DFT results

At the r2SCAN+rVV10 level, Tl2AgScCl6 (R-3) shows an effective mass of conduction electrons within the a–b plane of 3.0 m_e and an electron effective mass along c of 3.3 m_e.
At the r2SCAN+U level, ferrobustamite (Ca5FeSi6O18) shows an electron effective mass at 9° from c* of 1.5 m_e, a me* at 3° from a of 1.6 m_e and an electron effective mass m* along a direction tilted 4° from the reciprocal axis b* of 2.2 m_e.
At the r2SCAN+rVV10 level, C17H17NO3 (P21/m) shows a me* at 4° from a of 4.9 m_e, an electron effective mass along b of 12 m_e and an electron effective mass at 4° from c* of 43 m_e.
At the r2SCAN+U level, CsMo4O4(P3O10)(P2O7)2 (P-1) shows an electron effective mass along b of 17 m_e.